Computed values

rVV10 gives C3 Ge3 Pb3 Sn1 (R3m) a formation energy of 1.02 eV per atom.

PBEsol gives the point defect V_{Ir}⁰ in Ir1 Ta7 (Pm3̄) (32-atom cell, Ta-rich) a formation energy of 4.21 eV.

PBEsol predicts that Ge1 Hg3 Ni4 (Fmmm) has a calculated band gap of 0.00 eV.

r2SCAN predicts that the point defect Hᵢ⁰ in Mo1 W3 (P4/mmm) (32-atom cell) has a density of states within about 0.4 eV of the Fermi level of 0.475 states/eV per atom.

r2SCAN gives Mn1 Ni2 Sc2 (C2/m) a lattice constant a of 6.595 Å, a lattice constant b of 7.560 Å and a lattice constant c of 4.129 Å.

PBEsol predicts that As3 Ga4 In2 Sb3 (P31m) has an elastic constant C44 of 23.93 GPa, a Poisson's ratio (Hill average) of 0.272, a Vickers hardness (empirical estimate) of 4.476 GPa, a longitudinal speed of sound in a polycrystal of 4.127 km/s, a transverse speed of sound in a polycrystal of 2.309 km/s and an elastic Debye temperature of 254.0 K.

r2SCAN gives Co1 Ru3 Sn6 Zr6 (P6̄) a density of states within about 0.4 eV of the Fermi level of 0.477 states/eV per atom and an energy of mixing from Zr3Co2Sn3 and Zr3Ru2Sn3 in the P-62m structure of 4.138 meV/atom.

r2SCAN+rVV10 predicts that the (0001) surface of CoAl3 (P63/mmc) (3.7 Å film) has a calculated band gap of 0.00 eV.

optPBE-vdW gives a (100) slab of Ag1 S2 Sb1 (Pnma) (15.4 Å film) an ionization potential of 5.70 eV.

r2SCAN predicts that a (110) slab of Ba2 Mg1 Sr1 (P4/mmm) (12.2 Å film) has a work function of 2.51 eV.

HSE06 predicts that the point defect V_{Si}⁰ in Mn1 Se4 Si1 Tl2 (I4̄2m) (32-atom cell) (remark: not the ground state; doubtful) has a calculated widest gap near the Fermi level of 0.348 eV.

SevenNet-0 (machine-learned potential) predicts that the (110) surface of Sr4Mg3Al (P4/mmm) (8.6 Å film) has a surface energy of 0.27 J/m².

r2SCAN predicts that Au1 Cu1 Ge4 P4 (P2/c) has a formation energy of 0.17 eV per atom.

LDA gives the point defect V_{Ni}⁰ (site 2 of 3) in La2 Ni3 P4 (P4̄m2) (36-atom cell, from the pure elements) (remark: doubtful: it includes the strain energy of another functional's geometry) a formation energy of 1.17 eV.

HSE06 gives a (110) slab of O8 Sr2 Zr3 (C2/m) (5.6 Å film) a surface energy of 1.01 J/m².

r2SCAN gives a (112̄0) slab of Co2 Ni3 Pt2 (R3m) (6.5 Å film) a mean distance to the nearest neighbour of 2.402 Å, a distance between the film's outermost nuclei of 5.358 Å and a shortest distance between two atoms of 2.279 Å.

r2SCAN gives Au3 Pt5 Ti1 (Imm2) a volume of 15.9 Å³ per atom.

r2SCAN+D3(BJ) gives Ge4 Pd7 Pt1 Si4 (Cm) (close pair) a density of states within about 0.4 eV of the Fermi level of 0.248 states/eV per atom.

mBEEF predicts that a (010) slab of Cd1 Se3 Te2 Zn4 (Imm2) (8.4 Å film) has an ionization potential of 5.45 eV.

r2SCAN+rVV10 predicts that a neutral Br vacancy (next to 3 Cd) in CdMnBr4 (R-3m) (24-atom cell) (remark: doubtful: the moment doesn't fit the electron count, so bands are partly filled on this k-mesh) has a net spin moment of the cell of 20.78 μB and a largest spin moment on one atom of 4.528 μB.

r2SCAN+D3(BJ) gives Mo1 Se4 Ta1 (Pm) a density of states within about 0.2 eV of the Fermi level of 0.481 states/eV per atom.

PBEsol predicts that As2 Bi1 Ga4 P1 (P4̄2m) has a calculated band gap of 0.00 eV.

r2SCAN gives As1 Hf4 P1 Sb2 (P3̄m1) a formation energy of -1.01 eV per atom.

MS1 predicts that the point defect As_{Si} in Ge8 Si1 Sn3 (P3m1) (1 in 4) (remark: doubtful: it includes the strain energy of another functional's geometry) has a substitution energy of 0.10 eV.

PBEsol predicts that a (100) thin film of F3 K1 Mn1 (about 9 Å thick, with Br for the outermost F) has an electron affinity of 3.77 eV.

r2SCAN predicts that a (100) slab of Ge2 Ni2 Yb1 (I4/mmm) (4.0 Å film) has a surface energy of 1.38 J/m².

HSE06 gives the point defect Pb_{Sb} (site 2 of 2) in a sheet of In1 Sb1 Se1 (1 in 12) (remark: doubtful: it includes the strain energy of another functional's geometry) a substitution energy of 1.08 eV.

TM predicts that BaSn2Te3 (C2/c) has a calculated smallest direct gap of 1.034 eV.

HSE06 predicts that the point defect Hᵢ⁰ in Ag8 P1 (I4/mmm) (27-atom cell) has a density of states within about 0.4 eV of the Fermi level of 0.240 states/eV per atom.

MACE-MPA-0 (machine-learned potential) gives a (001) slab of Dy1 Ni1 Si2 (Cmcm) (3.9 Å film) (remark: not the ground state) a surface energy of 1.40 J/m².

vdW-DF2 gives a (010) slab of Al1 Ba2 (C2/m) (4.5 Å film) a work function of 2.57 eV.

HSE06 gives the point defect Fe_{Ni} in B1 Nb1 Ni1 (P6̄2m) (1 in 9) (remark: doubtful: it includes the strain energy of another functional's geometry) a substitution energy of 0.28 eV.